Relaxed structures from a DFT study of an ordered monolayer of the sulfonic acid C6H6O3S (R-SO3H → RSO3* + ½ H2, R = phenyl) on bare Mo(110)

They can include metastable forms, forms that only their symmetry keeps from distorting, and reference structures, such as a clean host or a free molecule. Many lattices were held, and may come from another functional. Learned potentials proposed many of the starting structures, and made any amorphous part.

A slab (12 C, 10 H, 24 Mo, 6 O and 2 S atoms), relaxed in rev-vdW-DF2 with the first 12 atoms held:
54
Lattice="5.4456 7.7012 0 -3.6304 2.5671 0 0 0 30" pbc="T T F"
Mo -1.815 1.284 1
Mo 0.908 1.284 1
Mo 0 3.851 1
Mo 2.723 3.851 1
Mo 1.815 6.418 1
Mo 4.538 6.418 1
Mo 0 0 3.223
Mo -0.908 2.567 3.223
Mo 1.815 2.567 3.223
Mo 0.908 5.134 3.223
Mo 3.63 5.134 3.223
Mo 2.723 7.701 3.223
Mo 0.002 3.851 5.447
Mo -0.908 6.415 5.448
Mo 0.909 8.986 5.446
Mo 3.63 8.983 5.445
Mo -2.72 3.85 5.463
Mo 1.817 6.416 5.463
Mo 0.003 0.011 7.63
Mo -0.89 2.555 7.602
Mo 1.807 2.56 7.637
Mo 0.913 5.144 7.636
Mo 0.017 7.689 7.603
Mo 2.714 7.695 7.629
O -0.993 2.627 9.831
O -3.438 2.798 9.836
O -1.968 4.867 9.844
O 3.545 5.197 9.833
O 1.109 5.369 9.845
O 2.569 7.445 9.835
S -2.159 3.441 10.238
S 2.39 6.025 10.239
C -2.174 3.45 12.001
C 2.379 6.041 12.002
H 2.593 3.889 12.1
H -0.076 3.969 12.092
H 4.81 8.072 12.139
H 2.161 8.183 12.133
C 0.278 0.596 12.694
C -0.983 3.759 12.667
C 2.487 4.817 12.671
C 2.254 7.248 12.691
C 0.299 0.615 14.09
C -0.98 3.772 14.061
C 2.477 4.814 14.066
C 2.244 7.227 14.087
H 2.576 3.866 14.599
H -0.052 3.996 14.591
H 4.826 8.102 14.641
H 2.138 8.166 14.635
C -2.15 3.483 14.771
C 2.356 6.014 14.773
H -2.139 3.493 15.865
H 2.349 6.004 15.866

A slab (12 C, 10 H, 24 Mo, 6 O and 2 S atoms), relaxed in rev-vdW-DF2 with the first 12 atoms held:
54
Lattice="-4.538 5.1342 0 -3.6304 -5.1342 0 0 0 30" pbc="T T F"
Mo -2.723 -3.851 1
Mo -6.353 -1.284 1
Mo -3.63 -1.284 1
Mo -0.908 -1.284 1
Mo -4.538 1.284 1
Mo -1.815 1.284 1
Mo -4.538 -2.567 3.223
Mo -1.815 -2.567 3.223
Mo -5.446 0 3.223
Mo -2.723 0 3.223
Mo 0 0 3.223
Mo -3.63 2.567 3.223
Mo -6.349 -1.288 5.433
Mo -3.636 -1.279 5.433
Mo -2.722 -3.85 5.458
Mo -0.909 -1.283 5.453
Mo -4.535 1.282 5.465
Mo -1.816 1.286 5.465
Mo -4.579 -2.563 7.621
Mo -1.872 -2.537 7.607
Mo -8.11 -0.03 7.606
Mo -5.405 -0.002 7.624
Mo -2.692 0.001 7.63
Mo -3.661 2.567 7.631
O -4.729 -2.827 9.791
O -5.26 0.26 9.786
O -3.629 -5.034 9.859
O -2.436 0.168 9.851
O -3.916 2.394 9.87
O -6.359 2.463 9.866
S -1.197 0.893 10.239
S -5.159 1.674 10.245
H -6.623 -0.064 11.891
H -4.156 -2.074 11.974
C -1.229 1.018 11.998
C -5.148 1.503 12.001
H -1.968 -0.996 12.25
H -3.652 3.019 12.329
C -4.444 -2.922 12.601
C -6.002 0.542 12.555
C -1.635 -0.085 12.754
C -4.324 2.298 12.798
C -6.034 0.389 13.939
C -4.425 -2.846 13.993
C -1.603 0.007 14.145
C -4.365 2.127 14.183
H -6.71 -0.343 14.384
H -4.113 -1.916 14.475
H -1.905 -0.852 14.749
C -5.22 1.181 14.753
C -1.179 1.187 14.764
H -3.716 2.727 14.822
H -5.247 1.057 15.839
H -1.158 1.251 15.855

A slab (12 C, 10 H, 24 Mo, 6 O and 2 S atoms), relaxed in rev-vdW-DF2 with the first 12 atoms held:
54
Lattice="0 7.7012 0 -5.4456 0 0 0 0 30" pbc="T T F"
Mo -4.538 1.284 1
Mo -1.815 1.284 1
Mo -2.723 3.851 1
Mo 0 3.851 1
Mo -3.63 6.418 1
Mo -0.908 6.418 1
Mo -2.723 0 3.223
Mo 0 0 3.223
Mo -3.63 2.567 3.223
Mo -0.908 2.567 3.223
Mo -4.538 5.134 3.223
Mo -1.815 5.134 3.223
Mo -3.627 6.419 5.445
Mo -0.912 6.416 5.443
Mo -4.53 1.283 5.451
Mo -1.815 1.284 5.475
Mo -2.723 3.851 5.474
Mo -0.008 3.851 5.453
Mo -2.703 0.025 7.642
Mo -0.902 2.541 7.638
Mo -3.637 2.594 7.637
Mo -1.836 5.11 7.64
Mo -4.589 5.159 7.61
Mo -5.396 7.676 7.604
O -4.536 5.147 9.803
O -5.445 7.68 9.784
O -2.459 0.23 9.878
O -0.961 2.235 9.892
O -3.587 2.892 9.875
O -2.076 4.902 9.865
S -3.387 4.318 10.249
S -1.137 0.802 10.253
C -1.049 0.705 12.015
H -5.353 3.342 12.03
C -3.452 4.376 12.01
H -4.609 7.353 11.977
H -1.584 5.437 12.215
H -2.941 1.712 12.285
C -5.392 0.082 12.607
C -4.57 3.809 12.635
C -2.437 4.999 12.737
C -2.082 1.255 12.779
C -5.325 0.022 14.001
C -4.655 3.854 14.026
C -2.541 5.041 14.13
C -1.996 1.195 14.17
H -0.071 3.406 14.524
H -4.472 7.232 14.473
H -1.753 5.526 14.709
C -0.896 0.582 14.78
H -2.796 1.627 14.775
C -3.641 4.466 14.772
H -0.835 0.536 15.87
H -3.712 4.497 15.863

A slab (12 C, 10 H, 28 Mo, 6 O and 2 S atoms), relaxed in rev-vdW-DF2 with the first 14 atoms held:
58
Lattice="-9.076 2.5671 0 -0.9076 -5.1342 0 0 0 30" pbc="T T F"
Mo -2.723 -3.851 1
Mo -9.076 -1.284 1
Mo -6.353 -1.284 1
Mo -3.63 -1.284 1
Mo -0.908 -1.284 1
Mo -7.261 1.283 1
Mo -4.538 1.284 1
Mo -7.261 -2.567 3.223
Mo -4.538 -2.567 3.223
Mo -1.815 -2.567 3.223
Mo -8.168 0 3.223
Mo -5.446 0 3.223
Mo -2.723 0 3.223
Mo 0 0 3.223
Mo -9.073 -1.28 5.447
Mo -7.264 1.278 5.446
Mo -2.726 -3.847 5.457
Mo -6.337 -1.301 5.457
Mo -3.631 -1.284 5.472
Mo -0.925 -1.268 5.458
Mo -4.536 1.279 5.456
Mo -8.168 0 7.529
Mo -7.261 -2.556 7.618
Mo -1.788 -2.563 7.638
Mo -5.471 -0.006 7.635
Mo -9.074 2.554 7.619
Mo -4.502 -2.59 7.654
Mo -2.758 0.024 7.651
O -7.158 -2.282 9.819
O -0.101 -0.278 9.818
O -4.692 -2.469 9.9
O -1.517 -2.331 9.893
O -5.726 -0.232 9.873
O -2.567 -0.088 9.897
S -5.882 -1.66 10.27
S -1.383 -0.898 10.271
C -5.992 -1.662 12.03
C -1.263 -0.842 12.03
H -3.09 -4.021 12.128
H -7.648 -3.051 12.062
H -4.361 -0.258 12.225
H -9.36 -0.202 12.154
C -6.959 -2.45 12.662
C -0.628 -1.889 12.705
C -1.712 0.303 12.695
C -5.091 -0.874 12.754
C -7.018 -2.443 14.057
C -0.453 -1.785 14.086
C -5.16 -0.885 14.147
C -1.536 0.387 14.077
H -2.789 -3.858 14.609
H -7.77 -3.053 14.563
H -9.035 -0.03 14.625
H -4.463 -0.273 14.724
C -6.122 -1.666 14.796
C -0.908 -0.653 14.77
H -6.174 -1.665 15.888
H -0.77 -0.58 15.852

A slab (12 C, 10 H, 28 Mo, 6 O and 2 S atoms), relaxed in rev-vdW-DF2 with the first 14 atoms held:
58
Lattice="-9.076 2.5671 0 -0.9076 -5.1342 0 0 0 30" pbc="T T F"
Mo -2.723 -3.851 1
Mo -9.076 -1.284 1
Mo -6.353 -1.284 1
Mo -3.63 -1.284 1
Mo -0.908 -1.284 1
Mo -7.261 1.283 1
Mo -4.538 1.284 1
Mo -7.261 -2.567 3.223
Mo -4.538 -2.567 3.223
Mo -1.815 -2.567 3.223
Mo -8.168 0 3.223
Mo -5.446 0 3.223
Mo -2.723 0 3.223
Mo 0 0 3.223
Mo -2.738 -3.838 5.444
Mo -9.078 -1.292 5.444
Mo -5.444 -3.849 5.463
Mo -6.348 -1.286 5.454
Mo -3.63 -1.278 5.48
Mo -0.905 -1.28 5.456
Mo -7.244 1.267 5.454
Mo -0.02 0.003 7.535
Mo -7.275 -2.55 7.611
Mo -4.534 -2.556 7.648
Mo -1.77 -2.617 7.616
Mo -8.16 0.026 7.629
Mo -5.431 0.002 7.648
Mo -2.736 -0.017 7.652
O -7.506 -2.692 9.814
O -1.856 -2.622 9.839
O -4.308 -2.371 9.872
O -2.818 -0.353 9.909
O -5.622 0.179 9.897
O -8.075 0.421 9.855
S -2.999 -1.782 10.277
S -6.781 1.031 10.262
H -6.073 -2.587 12.033
C -2.986 -1.851 12.041
C -6.819 1.148 12.021
H -2.018 -3.784 12.066
H -8.488 -0.203 12.231
H -3.969 0.061 12.246
C -6.789 -3.149 12.64
C -2.443 -2.977 12.668
C -3.554 -0.803 12.77
C -7.766 0.429 12.752
C -6.804 -3.043 14.031
C -2.46 -3.041 14.062
C -7.771 0.553 14.143
C -3.568 -0.885 14.162
H -6.081 -2.391 14.526
H -2.041 -3.916 14.565
H -4.008 -0.069 14.742
H -8.511 0.002 14.728
C -3.018 -1.997 14.808
C -6.839 1.377 14.78
H -3.026 -2.052 15.899
H -6.85 1.469 15.869

A slab (12 C, 10 H, 28 Mo, 6 O and 2 S atoms), relaxed in rev-vdW-DF2 with the first 14 atoms held:
58
Lattice="-9.076 2.5671 0 -0.9076 -5.1342 0 0 0 30" pbc="T T F"
Mo -2.723 -3.851 1
Mo -9.076 -1.284 1
Mo -6.353 -1.284 1
Mo -3.63 -1.284 1
Mo -0.908 -1.284 1
Mo -7.261 1.283 1
Mo -4.538 1.284 1
Mo -7.261 -2.567 3.223
Mo -4.538 -2.567 3.223
Mo -1.815 -2.567 3.223
Mo -8.168 0 3.223
Mo -5.446 0 3.223
Mo -2.723 0 3.223
Mo 0 0 3.223
Mo -2.738 -3.839 5.445
Mo -9.08 -1.292 5.443
Mo -5.443 -3.85 5.463
Mo -6.349 -1.287 5.454
Mo -3.63 -1.278 5.48
Mo -0.905 -1.281 5.457
Mo -7.245 1.267 5.453
Mo -0.022 0.002 7.536
Mo -7.275 -2.552 7.61
Mo -4.534 -2.556 7.648
Mo -1.77 -2.618 7.618
Mo -8.161 0.024 7.63
Mo -5.433 0.003 7.648
Mo -2.737 -0.017 7.651
O -7.508 -2.692 9.812
O -1.859 -2.62 9.844
O -8.081 0.423 9.848
O -4.312 -2.369 9.864
O -2.822 -0.35 9.91
O -5.627 0.179 9.906
S -3.004 -1.78 10.275
S -6.787 1.031 10.262
C -3.012 -1.852 12.039
C -6.853 1.157 12.02
H -2.055 -3.79 12.069
H -6.094 -2.592 12.062
H -8.543 -0.172 12.2
H -3.99 0.063 12.235
C -6.832 -3.141 12.655
C -2.489 -2.986 12.669
C -7.829 0.459 12.734
C -3.592 -0.807 12.762
C -6.889 -3.013 14.043
C -2.541 -3.063 14.061
C -7.876 0.606 14.122
C -3.641 -0.902 14.154
H -6.176 -2.358 14.55
H -2.14 -3.946 14.565
H -4.092 -0.09 14.729
H -8.643 0.076 14.692
C -3.115 -2.024 14.802
C -6.956 1.432 14.774
H -3.155 -2.092 15.892
H -7.002 1.545 15.86

A slab (6 C, 5 H, 16 Mo, 3 O and 1 S atoms), relaxed in rev-vdW-DF2 with the first 8 atoms held:
31
Lattice="-5.4456 0 0 -0.9076 -5.1342 0 0 0 30" pbc="T T F"
Mo -5.446 -3.851 1
Mo -2.723 -3.851 1
Mo -3.63 -1.284 1
Mo -0.908 -1.284 1
Mo -4.538 -2.567 3.223
Mo -1.815 -2.567 3.223
Mo -2.723 0 3.223
Mo 0 0 3.223
Mo -2.732 -3.856 5.455
Mo -5.46 -3.837 5.452
Mo -3.624 -1.285 5.468
Mo -0.892 -1.295 5.47
Mo -3.654 -5.122 7.548
Mo -0.926 -5.129 7.636
Mo -4.484 -2.604 7.652
Mo -1.807 -2.548 7.65
O -4.646 -2.496 9.885
O -1.659 -2.239 9.865
O -0.171 -0.23 9.875
S -0.358 -1.651 10.281
C -0.383 -1.636 12.045
H -4.166 -0.253 12.148
H -2.045 -3.008 12.17
C -1.316 -2.418 12.73
C -4.875 -0.861 12.715
C -1.29 -2.417 14.126
C -4.863 -0.875 14.109
H -4.128 -0.272 14.647
H -2.014 -3.022 14.677
C -0.344 -1.651 14.813
H -0.331 -1.656 15.905

A slab (6 C, 5 H, 16 Mo, 3 O and 1 S atoms), relaxed in rev-vdW-DF2 with the first 8 atoms held:
31
Lattice="5.4456 0 0 -1.8152 5.1342 0 0 0 30" pbc="T T F"
Mo 0.908 1.284 1
Mo 3.63 1.284 1
Mo 0 3.851 1
Mo 2.723 3.851 1
Mo 0 0 3.223
Mo 2.723 0 3.223
Mo -0.908 2.567 3.223
Mo 1.815 2.567 3.223
Mo -0.013 3.859 5.421
Mo 0.912 1.286 5.474
Mo 3.647 1.271 5.465
Mo 2.722 3.846 5.474
Mo 1.782 2.59 7.532
Mo -1.749 5.087 7.639
Mo 2.726 0.015 7.662
Mo 4.525 2.558 7.662
O 5.371 0.051 9.871
O 2.907 0.268 9.887
O 4.346 2.302 9.888
S 4.211 0.871 10.286
C 4.213 0.866 12.051
H 2.445 2.115 12.152
H -1.289 4.756 12.18
C 5.204 0.163 12.738
C 3.207 1.573 12.719
C 5.182 0.171 14.135
C 3.201 1.572 14.113
H 2.422 2.119 14.648
H -1.31 4.759 14.687
C 4.186 0.872 14.819
H 4.175 0.874 15.912

A slab (6 C, 5 H, 16 Mo, 3 O and 1 S atoms), relaxed in rev-vdW-DF2 with the first 8 atoms held:
31
Lattice="-5.4456 0 0 -0.9076 -5.1342 0 0 0 30" pbc="T T F"
Mo -5.446 -3.851 1
Mo -2.723 -3.851 1
Mo -3.63 -1.284 1
Mo -0.908 -1.284 1
Mo -4.538 -2.567 3.223
Mo -1.815 -2.567 3.223
Mo -2.723 0 3.223
Mo 0 0 3.223
Mo -2.71 -3.864 5.45
Mo -5.437 -3.844 5.455
Mo -3.635 -1.281 5.466
Mo -0.923 -1.272 5.469
Mo -4.516 -2.586 7.549
Mo -1.798 -2.568 7.637
Mo -3.686 -5.094 7.654
Mo -0.01 -0.025 7.65
O -1.64 -2.335 9.88
O -0.161 -0.319 9.869
O -2.621 -0.073 9.888
S -1.46 -0.912 10.285
C -1.436 -0.926 12.049
H -3.157 -2.236 12.147
H -6.071 -4.761 12.18
C -2.421 -1.662 12.717
C -0.471 -0.187 12.738
C -2.434 -1.653 14.111
C -0.497 -0.192 14.134
H -3.195 -2.224 14.647
H -6.1 -4.757 14.687
C -1.474 -0.92 14.818
H -1.488 -0.918 15.91
